Crystal & Case & Method & Remark & O 1s XPS binding energy shift (initial-state approximation) referenced to the mean of all O sites in the defect-free film [eV] & Initial-state contribution to the O 1s binding energy shift, referenced to the same atom with no defect present [eV] \\
\hline
amorphous In-Ga-O with In:Ga = 1:2 & O atom (bonded to 2 In and 2 Ga; 2.76 Å from the defect) at an O vacancy (charge 0; the missing O was bonded to 3 Ga; nearest metals Ga at 1.6 Å, Ga at 2.0 Å, Ga at 2.1 Å, In at 3.3 Å and Ga at 3.4 Å) & r2SCAN & not checked against measurements; a learned potential made the glass; includes a lasting rearrangement of the glass; with the core hole its sign may differ & -0.01 & 0.28 \\